hexagonal Rh2SnBi (No. 187)
functional: DFT-r2SCAN
Re(ε) at 633 nm: -5.1
ε2 at 633 nm: 14